* MgMoSe4 (C2/c, No. 15), biaxially strained by +1.5% in the (010) plane: rVV10 (remark: without LO-TO splitting) maximum zone-center phonon frequency (no LO-TO splitting) 311 1/cm